Simulation summary

Within LAK on r²SCAN geometries, a Zn atom (bonded to 4 O; 3.90 Å from the defect) at interstitial H (charge +1; as a hydroxyl; nearest metals Ga at 2.6 Å, Zn at 2.7 Å, In at 2.7 Å, In at 3.0 Å and In at 3.0 Å) in melt-quenched amorphous InGaZnO4 (quench rate 270 K/ps) (remark: such values missed their lab check; a learned potential made the glass; includes a lasting rearrangement of the glass) is found to have a ⁶⁷Zn quadrupole coupling constant (C_Q) of 23.8 MHz.